DFT results

Al2 Br1 Ga1 Ge3 Na4 O12 (#9) by r2SCAN -> incompressibility 56 GPa
Pt3 Rh13 (#38) by PBEsol -> incompressibility 295 GPa
MnCd (Pm-3m) by r2SCAN -> incompressibility 78 GPa
Ag2 Ga1 In1 O4 (#166) by r2SCAN -> incompressibility 139 GPa